DFT results

| crystal | theory | remark | thermochemical threshold at 0 K [eV] |
|---|---|---|---|
| gas-phase dissociative ionization e⁻ + ZnMe(NMe2) → Zn(NMe2) + CH3⁺ + 2 e⁻ | ωB97M-V//ωB97X-D3(BJ) | not checked against measurements | 13.01 |
| gas-phase dissociative electron attachment e⁻ + In(OiPr)2 → In(OiPr)⁻ + OiPr | r²SCAN-D4//ωB97X-D3(BJ) | not checked against measurements | 1.01 |